HSE06 gives the magnesium silver aluminum telluride Mg₂AgAlTe₄ [No. 121] (under biaxial strain of -1.5% in the (100) plane, other dimensions fixed) a theoretical band gap of 2.74 eV.